(100) Mo3 Ti2 surface (C2/m, no. 12), 19.0 Å film
functional: DFT (LDA)
E_vac − E_F: 3.7 eV

Cs3CuS (P63/mmc)
functional: SevenNet-l3i5 (machine-learned potential)
E_f: -0.2 eV per atom

Sb2Te3 (R-3m), sheet, 2 layers
functional: DFT (LDA)
cleaving energy: 0.4 J/m²

HfTiN2 (P4/mmm), Cl substituting for N (next to 4 Hf and 2 Ti), under +2% of biaxial strain in the (001) plane, 1 in 16
functional: DFT-PBE
electronic density of states near the Fermi level (within about 0.4 eV): 0.419 states/eV per atom

C3 Ta1 Ti1 W1 (I4mm, no. 107), vanadium dopant on a tantalum site, 1 in 5
functional: DFT-PBE
a: 3.095 angstrom
length of lattice vector c: 13.16 angstrom
average distance from the dopant site to its 6 nearest neighbors: 2.159 angstrom
change in average atomic volume: -1.307 %

AgSn2 (Fm-3m), neutral Sn vacancy, 24-atom cell, Ag-rich
functional: DFT-PBEsol
remark: doubtful: it includes the strain energy of another functional's geometry
E_form: 0.8 eV

(11-20) Al1 Nb2 surface (P63/mmc, no. 194), 9.3 Å film
functional: DFT-PBE
E_vac − E_F: 4.3 eV

Ru2CoCuAl8 (P4/mmm), neutral Cu-on-Al antisite, 24-atom cell, from the pure elements
functional: DFT-PBE
E_form: 0.6 eV

Ge2 Si5 (Imm2, no. 44)
functional: DFT-r2SCAN
a: 3.888 angstrom
b-axis length: 3.890 angstrom
length of lattice vector c: 38.48 angstrom

C, P substituting for C in a sheet, 1 in 32
functional: DFT-PBEsol
calculated largest energy gap near the Fermi level: 0.411 eV
calculated HOMO-LUMO energy gap ΔE_HL: 0.119 eV

Hf3ZrSe6Te2 (Pm)
functional: PBE+D3(BJ)
a: 6.503 angstrom
b-axis length: 3.757 angstrom
length of lattice vector c: 12.55 angstrom

Mo1 S5 Se3 W3 (Pm, no. 6), neutral molybdenum-on-selenium antisite defect (Mo_Se) (next to 1 Mo and 2 W), 24-atom cell
functional: DFT-PBEsol
M_tot per cell: 2 μB
max. atomic spin moment m_s: 2.026 μB

Bi1 Li3 S3 (R3c, no. 161), lead dopant on a bismuth site (Pb_Bi), 12.5% Pb
functional: HSEsol
remark: doubtful
M_tot per cell: 1 μB

Cd4ZnS3Se2 (Imm2), (100) surface, 8.2 Å film
functional: DFT-PBEsol
electron affinity: 4.3 eV

Al1 Ga2 O6 Ti1 (R3, no. 146)
functional: MACE-MPA-0 (machine-learned potential)
cell volume per atom: 10 A^3/atom

face-centered cubic aluminium
functional: DFT (LDA)
remark: doubtful
electronic density of states near the Fermi level (within about 0.4 eV): 0.423 states/eV per atom

LiCuIn4 (I422), (100) surface, 6.7 Å film
functional: DFT-PBE
remark: doubtful
electronic density of states near the Fermi level (within about 0.2 eV): 0.394 states/eV per atom

hexagonal Ge2Bi2Te5 (P-3m1, no. 164), neutral interstitial germanium (Ge_i), 36-atom cell
functional: DFT-HSE06
calculated largest energy gap near the Fermi level: 0.730 eV
calculated HOMO-LUMO energy gap ΔE_HL: 0.000 eV

In5GaAs6 (Cm), (010) surface, 19.5 Å film
functional: DFT-r2SCAN
calculated direct band gap: 0.559 eV

(11-20) Mg1 O2 Zn1 surface (P3m1, no. 156), 9.8 Å film
functional: DFT (LDA)
remark: doubtful: it includes the strain energy of another functional's geometry
surface energy per unit area: 1.4 J/m²

CuPt-type InGaP2, lead dopant on an indium site (Pb_In), 1 in 7
functional: PBE+D3(BJ)
remark: doubtful
M_tot per cell: 0.359 μB
max. atomic spin moment m_s: 0.039 μB

Al3 As6 Ga1 In5 Sb3 (P31m, no. 157)
functional: DFT-PBEsol
formation energy referenced to the P3m1 phases of Ga2AlSbAs2 and In2AlSbAs2: -4.229 meV atom⁻¹

Bi1 Sb1 Te3, neutral antimony vacancy (V_Sb) in a sheet, 20-atom cell
functional: DFT (LDA)
remark: doubtful: the cell, or its vacuum, may be too small for this result
calculated largest energy gap near the Fermi level: 0.970 eV
calculated HOMO-LUMO energy gap ΔE_HL: 0.000 eV

GaBi (P4/nmm)
functional: DFT-PBEsol
cell volume per atom: 26 A^3/atom